First-principles data

Formula; Symmetry; Case; Theory; Remark; Result
Al1 In1 S3; R3m, no. 160; -; HSE06+D3(BJ); -; computed band gap 2.84 eV
Ge2 S8 Si1 Sn1; P-4, no. 81; -; PBEsol+D3(BJ); doubtful; hole mass (harmonic mean over directions) 1.385 m_e
As1 Rb1 Zn1; P4/nmm, no. 129; keeping the KZnAs lattice; DFT-HSE06; -; computed smallest direct gap 0.666 eV
KGeAs; P3m1; -; DFT (LDA); -; computed smallest direct gap 0.405 eV